gaseous HfCp2F2⁺ (doublet, cation of: bis(cyclopentadienyl)difluorohafnium) was studied in ωB97X-D3(BJ), where its ∠F–Hf–F equals 101 deg.